First-principles data

Y2Pt3ZnGa4 [C222] by HSE06 -> DOS within ~0.4 eV of E_F 0.418 states/eV per atom
Co3Pt3Ni2(010) surface [Immm, orthorhombic], 9.3 Å slab by r2SCAN -> DOS within ~0.2 eV of E_F 0.823 states/eV per atom, spin polarization near the Fermi level -74.15 %, maximum local spin moment 2.226 μB